Calculated properties

We ran r2SCAN on TiNi6Zn [P4/mmm, No. 123] and found that its magnetic moment is 0.17 μB/atom.